Computed values

| formula | symmetry | functional | remark | total Fermi surface area, summed over both spins [Å⁻²] | average Fermi velocity [×10⁵ m/s] | N(EF) [states/(eV atom)] |
|---|---|---|---|---|---|---|
| NiAs-type CuSn | - | DFT-PBEsol | not checked against measurements | 34.0 | 12.4 | 0.321 |
| AuCu3-type ScGa3 | - | r2SCAN + SOC | not checked against measurements | 33.0 | 9.47 | 0.431 |
| Ru2Si | Pnma | DFT-r2SCAN | not checked against measurements | 24.7 | 3.36 | 0.720 |
| SrPd5 | P6/mmm | LAK | not checked against measurements | 28.6 | 4.60 | 0.880 |
| palladium silicide | P-62m | DFT-PBEsol | not checked against measurements | 16.1 | 7.29 | 0.197 |
| ScNi | Pm-3m | DFT-r2SCAN | not checked against measurements | 42.6 | 6.37 | 0.651 |
| lithium monoboride | P6_3/mmc | RPBE | not checked against measurements; the lattice has imaginary phonons at 295 K in one or more functionals | 17.0 | 7.98 | 0.191 |
| CsCl-type MgAu | - | TASK | not checked against measurements | 34.8 | 15.6 | 0.248 |
| CsCl-type RhZn | - | TASK | not checked against measurements | 41.7 | 8.37 | 0.436 |
| CaRh2Ge2 | I4/mmm | LAK | not checked against measurements | 16.6 | 7.33 | 0.264 |
| Cu2Cd Laves phase | P63/mmc | RPBE | not checked against measurements | 31.4 | 9.35 | 0.358 |
| Pt2Si | I4/mmm | r2SCAN + SOC | not checked against measurements | 26.6 | 11.0 | 0.248 |
| CrB-type HfAl | - | DFT-r2SCAN | not checked against measurements | 24.3 | 6.00 | 0.512 |
| copper disulfide | Pnnm | DFT-r2SCAN | not checked against measurements | 25.0 | 6.18 | 0.421 |
| CrB-type scandium monosilicide | - | LAK | not checked against measurements | 20.6 | 5.18 | 0.468 |
| Zr2Al | I4/mcm | RPBE | not checked against measurements | 24.5 | 3.32 | 1.08 |
| Pd2B | Pnnm | DFT-r2SCAN | not checked against measurements | 25.6 | 8.30 | 0.264 |
| B20 PtAl | P213 | LAK | not checked against measurements | 7.68 | 6.34 | 0.127 |
| Li | Im-3m | TASK | not checked against measurements | 31.7 | 11.3 | 0.365 |
| MgAu2Ga | P6_3/mmc | DFT-r2SCAN | not checked against measurements | 21.7 | 12.3 | 0.209 |
| ReBe2 | P63/mmc | DFT-r2SCAN | not checked against measurements | 32.0 | 6.49 | 0.327 |
| β-PdCu | - | TASK | not checked against measurements | 28.6 | 8.27 | 0.448 |
| Al8Mo3 | C2/m | DFT-r2SCAN | not checked against measurements; it has a gap in HSE06, so may be no metal | 0.675 | 2.47 | 0.0330 |
| L12 ZrRh3 | Pm-3m | LAK | not checked against measurements | 41.3 | 5.76 | 0.789 |